Within harmonic transition-state theory on r2SCAN+rVV10//rev-vdW-DF2, the elementary step HCOOH* → HCOO* + H* on (CH$_3$)$_3$CN-covered Mo(321) with 3.0 preadsorbed (CH$_3$)$_3$CN per nm² (supercell area of 1.67 nm²) (remark: the same calculation in rev-vdW-DF2 missed its lab check on clean surfaces' barriers; the layer has a lower arrangement that the search missed; counts from the reactant's rearranged layer; the search may have missed a lower arrangement of the layer; any barrier to entering the layer is left out) is found to have a log₁₀ of the reaction probability per gas-surface collision at 300 °C, without blocking by the layer of 0.0.
Cu(hfac)(cod)* → Cu(cyclo[CCH$_2$CH$_2$CHCHCH$_2$CH$_2$CH])(hfac)* + H* on the Al-terminated θ-CuAl$_2$(001) surface with 1.6 CH$_3$CH(CH$_2$)CH$_3$ nm⁻² preadsorbed (1.83 nm² cell, cod: 1,5-cyclooctadiene, hfac: hexafluoroacetylacetonate) was studied in harmonic transition-state theory on r2SCAN+rVV10//rev-vdW-DF2 (remark: the same calculation in rev-vdW-DF2 missed its lab check on clean surfaces' barriers; the layer has a lower arrangement that the search missed; the barrier may be too high, as the path starts above the reactants' lowest state; the barrier may be too low, as DFT didn't follow the whole path; may be too fast, as any rise to the separated fragments isn't counted), where its log₁₀ of the reaction probability per gas-surface collision at 300 °C, without blocking by the layer equals 0.0.
Within harmonic transition-state theory on RPBE//rev-vdW-DF2, MoOCl$_4$(a) → MoCl$_4$(a) + O(a) on Si-terminated Mo$_3$Si(110) predosed to a coverage of 17.7 Mo atoms/nm² (supercell area of 1.35 nm²) (remark: the saddle has no imaginary mode on a rigid slab; may be too fast, as any rise to the separated fragments isn't counted; a reactant or product has no intact minimum) is found to have a log₁₀ of the surface reaction probability per collision from the gas phase at 300 °C of 0.0.
the reaction SiH3CH3* → SiH2CH3* + H* on Si-terminated tetragonal MoSi2(112) precovered with 6.5 Br per nm² (1.24 nm² cell) was studied in harmonic transition-state theory on optB88-vdW//rev-vdW-DF2 (remark: the same calculation in rev-vdW-DF2 missed its lab check on clean surfaces' barriers; the layer has a lower arrangement that the search missed; the surface itself rearranges; the layer rearranges into a higher form than its reference, and a lower one may exist), where its log₁₀ of the reaction probability per gas-surface collision at 300 °C, without blocking by the layer equals -12.1.